DD-PBE0 on HSE06 geometries gives osmium at the gallium position in InGaZnO4 in P2/m (Ga and Zn ordered in rows, charge +3, spin 1, about Cs symmetry, nucleus: O with 1 Ga at 1.93 Å, 1 Os at 2.06 Å and 2 Zn at 2.10 Å, 2.06 Å from the atom with the most spin) (remark: the sign means little, as η is near 1) a ¹⁷O quadrupole coupling constant of 2.58 MHz. DD-r2SCAN predicts that P on O's site in α-quartz SiO2 in P3221 (net spin 0 μB at charge +3 and 1 μB at charge +2) (remark: it has rearranged away from the named sites; one charge is never the lowest (negative U); a lower electronic state was found; an unsure charge correction; one vibration describes it poorly; such values missed their lab check) has a HR factor, q = +3, starting at the q = +2 geometry of 44, a ħΩ (charge +3, +3/+2 configuration coordinate) of 45 meV, a HR factor, q = +2, starting at the q = +3 geometry of 120, a ħΩ (charge +2, +3/+2 configuration coordinate) of 21 meV and an emission bandwidth at 0 K for electron capture by a center of charge +3 of 0.61 eV.